First-principles data

| Formula | System | Method | Remark | Result |
|---|---|---|---|---|
| a-Al₂O₃ with a surface OH coverage of 7.2 per nm² | reaction Si(nPr)Cl3 → Si(nPr)Cl2* + Cl* (Si(nPr)Cl3 = trichloro(propyl)silane), 1.11 nm² slab cell, gas phase at 10 Pa | transition-state theory on optB88-vdW//r2SCAN+rVV10 | r2SCAN+rVV10 missed its lab check on sticking probabilities; includes a surface proton's move; one patch of a glass that a learned potential made; the product can fall back, so it assumes a further step that takes 1 s; the slab has a lower form; with estimated vibrations | base-10 logarithm of the per-site net rate in s⁻¹ at 150 °C, assuming no competing reactions -9.6; base-10 logarithm of the per-site net rate in s⁻¹ at 250 °C, assuming no competing reactions -10.7; base-10 logarithm of the per-site net rate in s⁻¹ at 350 °C, assuming no competing reactions -11.4; base-10 logarithm of the per-site net rate in s⁻¹ at 450 °C, assuming no competing reactions -11.9 |
| clean ruthenium (0001) surface | reaction HfCl4 → HfCl3* + Cl* at a full inhibitor layer of butylamine (bound by BuNH2 → C4H10N* + ½ H2; 2.5 per nm²), less one molecule per cell,, 1.57 nm² slab cell, gas phase at 10 Pa | transition-state theory on r2SCAN+rVV10 | not checked against measurements; the product can fall back, so it assumes a further step that takes 1 s; with estimated vibrations | base-10 logarithm of the per-site net rate in s⁻¹ at 150 °C, assuming no competing reactions -0.8; base-10 logarithm of the per-site net rate in s⁻¹ at 250 °C, assuming no competing reactions -0.6; base-10 logarithm of the per-site net rate in s⁻¹ at 350 °C, assuming no competing reactions -0.4 |
| bare TiN(100) | reaction Mo(PhEt)2 → C16H19Mo* + H* (by C-H scission, on the surface's metal atoms; Mo(PhEt)2 = bis(ethylbenzene)molybdenum) at a full inhibitor layer of butanal (bound by butanal → C4H7O* + ½ H2; 5.6 per nm²), less one molecule per cell,, 1.78 nm² cell, gas at 10 Pa | transition-state theory on r2SCAN+rVV10 | not checked against measurements; from a constrained structure, not a true saddle; the final products' energy is unknown; with estimated vibrations | base-10 logarithm of the per-site net rate in s⁻¹ at 150 °C, assuming no competing reactions -19.5; base-10 logarithm of the per-site net rate in s⁻¹ at 250 °C, assuming no competing reactions -16.1; base-10 logarithm of the per-site net rate in s⁻¹ at 350 °C, assuming no competing reactions -13.8 |
| hydroxylated monoclinic ZrO₂(-111) with 4.5 bridging OH nm⁻² | reaction MoCl5 → MoCl4* + Cl* at a full inhibitor layer of trimethoxy(propyl)silane (bound by Si(nPr)(OMe)3 + H* → SiC5H13O2* + CH4O; 2.3 per nm²), 1.33 nm² slab cell, gas phase at 10 Pa | transition-state theory on HSE06-D3(BJ)//r2SCAN+rVV10 | not checked against measurements; a higher saddle may lie on the way; a surface atom is drawn up, over an unknown barrier; from a constrained structure, not a true saddle; other bonds change too; with estimated vibrations | base-10 logarithm of the per-site net rate in s⁻¹ at 250 °C, assuming no competing reactions -21.7; base-10 logarithm of the per-site net rate in s⁻¹ at 400 °C, assuming no competing reactions -17.0; base-10 logarithm of the per-site net rate in s⁻¹ at 550 °C, assuming no competing reactions -14.0 |
| hydroxylated α-cristobalite SiO₂(101) (4.9 single silanols/nm²) | reaction O-H* + MoCl5 → O-MoCl4* + HCl, 1.63 nm² slab cell, gas phase at 10 Pa | transition-state theory on optB88-vdW//r2SCAN+rVV10 | r2SCAN+rVV10 missed its lab check on sticking probabilities; a higher saddle may lie on the way; includes a surface proton's move | base-10 logarithm of the per-site net rate in s⁻¹ at 150 °C, assuming no competing reactions 4.2; base-10 logarithm of the per-site net rate in s⁻¹ at 250 °C, assuming no competing reactions 4.1; base-10 logarithm of the per-site net rate in s⁻¹ at 350 °C, assuming no competing reactions 4.1; base-10 logarithm of the per-site net rate in s⁻¹ at 450 °C, assuming no competing reactions 4.1 |
| clean tungsten (110) surface | reaction [C2H5O]* + Hf(MeCp)2Me(OMe) → Me* + [C2H5O]Hf(MeCp)2(OMe) (Hf(MeCp)2Me(OMe) = methoxo(methyl)bis(methylcyclopentadienyl)hafnium) at a full inhibitor layer of ethanol (bound by EtOH → C2H5O* + ½ H2; 6.7 per nm²), less one molecule per cell,, 1.48 nm² slab cell, gas phase at 10 Pa | transition-state theory on rev-vdW-DF2//r2SCAN+rVV10 | not checked against measurements; a higher saddle may lie on the way; an inhibitor lifts off the surface, over an unknown barrier; from a constrained structure, not a true saddle; includes a rearrangement of the surface; the reference layer relaxed to a lower form; the top may be a constrained point on the way into the layer; with estimated vibrations | base-10 logarithm of the per-site net rate in s⁻¹ at 150 °C, assuming no competing reactions -29.5; base-10 logarithm of the per-site net rate in s⁻¹ at 250 °C, assuming no competing reactions -24.8; base-10 logarithm of the per-site net rate in s⁻¹ at 350 °C, assuming no competing reactions -21.7 |
| amorphous Si₃N₄, surface groups: 4.3 NH₂/nm² + 4.3 NH/nm² | reaction N-H* + MoO2Br2 → N-MoO2Br* + HBr at a full inhibitor layer of acetic acid (bound by AcOH + NH2* → C2H3O2* + NH3; 4.3 per nm²), 1.16 nm² slab cell, gas phase at 10 Pa | transition-state theory on optB88-vdW//r2SCAN+rVV10 | not checked against measurements; its edge-sharing tetrahedra may be unusually reactive; one patch of a glass that a learned potential made; the slab has a lower form; with estimated vibrations | base-10 logarithm of the per-site net rate in s⁻¹ at 250 °C, assuming no competing reactions -5.1; base-10 logarithm of the per-site net rate in s⁻¹ at 400 °C, assuming no competing reactions -4.1; base-10 logarithm of the per-site net rate in s⁻¹ at 550 °C, assuming no competing reactions -3.4 |
| clean molybdenum (110) surface | reaction MoO2Br2 → MoO2Br* + Br* at a full inhibitor layer of acetic acid (bound by AcOH → C2H3O* + O* + ½ H2; 3.9 per nm²), 1.54 nm² slab cell, gas phase at 10 Pa | transition-state theory on r2SCAN+rVV10 | not checked against measurements; an unconfirmed saddle; the product can fall back, so it assumes a further step that takes 1 s; with estimated vibrations | base-10 logarithm of the per-site net rate in s⁻¹ at 250 °C, assuming no competing reactions 0.9; base-10 logarithm of the per-site net rate in s⁻¹ at 400 °C, assuming no competing reactions 0.7; base-10 logarithm of the per-site net rate in s⁻¹ at 550 °C, assuming no competing reactions -1.0 |
| amorphous HfO2 with 6.7 OH per nm² | reaction [C4H9O3P]H* + Hf(NMe2)4 → [C4H9O3P]Hf(NMe2)3* + HNMe2 (Hf(NMe2)4 = tetrakis(dimethylamido)hafnium) at a full inhibitor layer of butylphosphonic acid (bound by BuPO3H2 + OH* → PC4H10O3* + H2O; 3.3 per nm²), less one molecule per cell,, 1.19 nm² cell, gas at 10 Pa | transition-state theory on HSE06-D3(BJ)//r2SCAN+rVV10 | not checked against measurements; from a constrained structure, not a true saddle; one patch of a glass that a learned potential made; the top may be a constrained point on the way into the layer; the true top may be higher; with estimated vibrations | base-10 logarithm of the per-site net rate in s⁻¹ at 150 °C, assuming no competing reactions -0.3; base-10 logarithm of the per-site net rate in s⁻¹ at 250 °C, assuming no competing reactions -1.5; base-10 logarithm of the per-site net rate in s⁻¹ at 350 °C, assuming no competing reactions -2.4 |
| OH-covered Cu₂O(100) (5.6 bridging OH per nm²), a model for native Cu oxide | reaction O-H* + HfCp(OMe)3 → O-Hf(C5H5)(OMe)2* + MeOH (HfCp(OMe)3 = (cyclopentadienyl)trimethoxohafnium), 1.43 nm² slab cell, gas phase at 10 Pa | transition-state theory on HSE06-D3(BJ)//r2SCAN+rVV10 | r2SCAN+rVV10 missed its lab check on sticking probabilities | base-10 logarithm of the per-site net rate in s⁻¹ at 150 °C, assuming no competing reactions 4.1; base-10 logarithm of the per-site net rate in s⁻¹ at 250 °C, assuming no competing reactions 4.1; base-10 logarithm of the per-site net rate in s⁻¹ at 350 °C, assuming no competing reactions 4.0; base-10 logarithm of the per-site net rate in s⁻¹ at 450 °C, assuming no competing reactions 3.5 |
| a-Ta₂O₅ with a surface OH coverage of 4.7 per nm² | reaction O-H* + Ru(dmpd)2 → O-Ru(dmpd)* + Hdmpd (Ru(dmpd)2 = bis(2,4-dimethylpentadienyl)ruthenium), 1.27 nm² slab cell, gas phase at 10 Pa | transition-state theory on rev-vdW-DF2//r2SCAN+rVV10 | this method missed its lab check on sticking probabilities; a higher saddle may lie on the way; an upper limit; one patch of a glass that a learned potential made; the slab has a lower form | base-10 logarithm of the per-site net rate in s⁻¹ at 150 °C, assuming no competing reactions 2.5; base-10 logarithm of the per-site net rate in s⁻¹ at 250 °C, assuming no competing reactions 3.1; base-10 logarithm of the per-site net rate in s⁻¹ at 350 °C, assuming no competing reactions 3.2; base-10 logarithm of the per-site net rate in s⁻¹ at 450 °C, assuming no competing reactions 2.8 |
| disordered RuO2 layer on Ru(0001), with 3.8 OH per nm² (a model of ruthenium's native oxide) | reaction Ru(tmm)(CO)3 → Ru(tmm)(CO)2* + CO (Ru(tmm)(CO)3 = tricarbonyl(trimethylenemethane)ruthenium) at a full inhibitor layer of aniline (bound by aniline + OH* → C6H6N* + H2O; 3.8 per nm²), 1.57 nm² cell, gas at 10 Pa | transition-state theory on r2SCAN+rVV10 | not checked against measurements; from a constrained structure, not a true saddle; one patch of a glass that a learned potential made; the final products' energy is unknown; with estimated vibrations | base-10 logarithm of the per-site net rate in s⁻¹ at 150 °C, assuming no competing reactions -38.7; base-10 logarithm of the per-site net rate in s⁻¹ at 250 °C, assuming no competing reactions -31.5; base-10 logarithm of the per-site net rate in s⁻¹ at 350 °C, assuming no competing reactions -26.6 |